First-principles data

YTa6Cl18 (R-3) | HSE06 | calculated direct gap E_g^dir 1.84 eV | calculated energy gap including spin-orbit interaction 0.62 eV
Mn2V3O8 (C2/m) | HSE06 | calculated direct gap E_g^dir 2.30 eV
C6H6CoN8O4 (C2/c) | r2SCAN+rVV10 | calculated direct gap E_g^dir 1.68 eV
LiBi2InO6 (R3) | r²SCAN | calculated direct gap E_g^dir 1.50 eV | calculated energy gap including spin-orbit interaction 1.25 eV
Rb3PuBr7 (Cm) | HSE06 | calculated direct gap E_g^dir 1.77 eV
Sc2CrTeO8 (Cmmm) | HSE06 | calculated direct gap E_g^dir 2.44 eV | calculated energy gap including spin-orbit interaction 2.21 eV
Ac2NTeF (I-4m2) | r2SCAN+rVV10 | calculated direct gap E_g^dir 2.34 eV | calculated energy gap including spin-orbit interaction 1.85 eV
β-CsSb | HSE06 | calculated direct gap E_g^dir 1.06 eV | calculated energy gap including spin-orbit interaction 1.02 eV | calculated minimum direct band gap with spin-orbit coupling 1.02 eV; vs lab value: CsSb (P212121): band gap = 0.8 eV